Crystal	System	Functional	Remark	Lowest activation energy for migration along the boundary minus that in the bulk [eV]	Migration barrier in the easiest direction minus the bulk's, plus the segregation energy [eV]
Al self-interstitial diffusing along a grain boundary in CsCl-type NiAl (Σ5 symmetric tilt, (310) plane, [001] axis)	-	DFT-PBEsol	not checked against measurements; a path might leave an antisite behind; may depend on the cell's width; the defect's lowest form includes an antisite, and might come apart	0.81	-3.60
diffusion of the Si self-interstitial along the coincidence interface of Si-terminated CoSi2(111) with Ti(0001)	7:12 surface unit cells, twist angle 10.9°, in-plane strain in Ti of -2.2% and -2.2%	DFT-r2SCAN	this method missed its lab check; an idealized interface; may depend on the cell's width; metastable, as the host can rebuild around the defect; the host has moments that may be an artifact; the defect probably lies lower away from the interface; not relaxed in its magnetic state; the defect's lowest form includes an antisite, and might come apart; the interface was relaxed in a higher electronic state	-1.68	-3.02
diffusion of the Al self-interstitial along the Σ9 (221)[1-10] symmetric tilt grain boundary in CsCl-type RuAl	-	DFT-PBEsol	not checked against measurements; a path might leave an antisite behind; may depend on the cell's width; the defect's lowest form includes an antisite, and might come apart	2.30	-2.97